formula & space group & theory & polycrystalline shear modulus in the Voigt-Reuss-Hill approximation [GPa] & Hill Young's modulus E$_{H}$ [GPa] & elastic modulus C$_{11}$ [GPa] & elastic modulus C$_{12}$ [GPa] & elastic modulus C$_{13}$ [GPa] & elastic modulus C$_{33}$ [GPa] \\
\hline
HfZrMoN2 & R3m & PET-OMAD-S (machine-learned potential) & 79.58 & 214.2 & 387.9 & 122.0 & 170.3 & 387.0 \\